Calculated properties

At the r2SCAN+D3(BJ) level, TiSe<sub>2</sub>I<sub>2</sub> in C2/m, #12 shows a cell volume per atom of 30.2 Å3/atom.